Computed values

Calculations on the Zr2IrAuSn2(11-20) surface (#160) (6.8 Å thick film) with PBEsol yield a mean distance to the nearest neighbour of 2.685 Å, a distance between the film's outermost nuclei of 4.939 Å and a shortest distance between two atoms of 2.579 Å. With PBEsol, we obtain for the (001) surface of IrO2 (iridium(IV) oxide) (#136) (8.0 Å thick film) a work function of 5.14 eV. Calculations on L12 Au3Ag with r²SCAN yield an energy of formation of -0.06 eV per atom. Calculations on a neutral hafnium vacancy (V_Hf) (site 2 of 3) in Hf5ZrN6 (#12) (36-atom simulation cell) with PBEsol yield a mean outward shift of the defect site's first shell of neighbours of 0.076 Å and a largest shift of a host atom of 0.106 Å. Calculations on the Hg2ZnTe3(010) surface (#44) (20.6 Å thick film) with HSEsol yield a calculated band gap of 0.95 eV. With SevenNet-0 (machine-learned potential), we obtain for the ordered Hf0.5Ti0.5O2(001) surface (#4) (5.0 Å thick film) a surface energy of 2.17 J/m². With r²SCAN, we obtain for InGa2Al3N6 (#157) a mean electronic relative permittivity of 4.995, a long-wavelength refractive index (mean over directions) of 2.235 and a birefringence (extraordinary less ordinary index) of 0.042. Calculations on Ag2HgSiTe4 (#121) with PET-OMAD-S (machine-learned potential) yield an energy of formation of -0.05 eV per atom. With PBEsol, we obtain for the MgCdZnO3(11-20) surface (#156) (7.7 Å thick film) an electron affinity of 4.29 eV. With r²SCAN, we obtain for the NiAs-type nickel monoantimonide(11-20) surface (5.9 Å thick film) a mean distance to the nearest neighbour of 2.514 Å, a distance between the film's outermost nuclei of 3.988 Å and a shortest distance between two atoms of 2.475 Å. With PBE, we obtain for TaNb2P3 (Fdd2) an energy of formation of -1.02 eV per atom. With PBE, we obtain for a neutral oxygen vacancy (V_O) (site 3 of 5) in SiO2 (silicon(IV) oxide) (#5) (24-atom host supercell, O-rich regime) (remark: doubtful) a defect formation energy of 5.51 eV. With PBE, we obtain for a neutral oxygen vacancy (V_O) (6-fold site) in Sr2ZrTiO6 (#87) (30-atom supercell, referenced to the pure elements) a defect formation energy of 6.03 eV. Calculations on FePtNi (#44) with EAM (force field) yield a volume of 11.9 Å³ per atom. With PET-OMAD-S (machine-learned potential), we obtain for the V2N3(10-10) surface (#164) (9.6 Å thick film) a surface energy of 2.35 J/m². With PBEsol, we obtain for a neutral scandium-on-rhodium antisite defect (Sc_Rh) in ScRh3B (#221) (40-atom simulation cell) a density of states within about 0.4 eV of the Fermi level of 0.405 states/eV per atom.